DFT results

TiNb3Co2Si4 in C2, No. 5 was studied in DFT (PBEsol) (remark: without LO-TO splitting), where its highest phonon wavenumber at q = 0 (without LO–TO splitting) equals 495 cm^-1.
Within PET-OMat-S (machine-learned potential), LaMnSb2 in P4/nmm, No. 129 (remark: without LO-TO splitting) is found to have a highest phonon wavenumber at q = 0 (without LO–TO splitting) of 182 cm^-1.
Mn3FePd2Ni6 in Pmm2, No. 25 was studied in MACE-MPA-0 (machine-learned potential) (remark: without LO-TO splitting), where its highest phonon wavenumber at q = 0 (without LO–TO splitting) equals 250 cm^-1.
Within PET-OMat-S (machine-learned potential), CuCo2CrO4 in C2/m, No. 12 (remark: without LO-TO splitting) is found to have a highest phonon wavenumber at q = 0 (without LO–TO splitting) of 692 cm^-1.